First-principles data

## H-terminated Ge(100)-(2×1) (one H per dimer atom) vs. a-SiO$_2$ (4.1 OH/nm²), initial uptake of SiH4 with no inhibitor, partial pressure of the precursor: 10 Pa
transition-state theory on optB88-vdW//r2SCAN+rVV10 (no better than guessing on published processes) results
remark: r2SCAN+rVV10 missed its lab check on sticking probabilities; first steps on ideal surfaces, not a film's selectivity; one patch of a glass that a learned potential made; the slab has a lower form; this approach missed its lab check on selectivity
log10 uptake selectivity (rate on H-terminated Ge over rate on SiO$_2$) at 400 °C: -1.1
log10 uptake selectivity (rate on H-terminated Ge over rate on SiO$_2$) at 500 °C: -0.8
log10 uptake selectivity (rate on H-terminated Ge over rate on SiO$_2$) at 600 °C: -0.5